First-principles data

[r²SCAN on r²SCAN+rVV10 geometries] pristine NiSi(010) in the Pnma setting with b as the smallest lattice parameter, Ni atom (bonded to 8 C) of intact adsorbed NiCp2, adsorption density 0.89 nm⁻² (remark: the thin slab distorts; the surface is metastable, as it has a lower form; partly dissociated, with a bond stretched by over 18%; a charge-transfer final state, so the main line may lie higher): Bader charge of Ni (with the core hole, counting its charge) = 0.66 e, adsorbate's gain of Bader electrons with the core hole (which overstates the charge transfer) = 0.76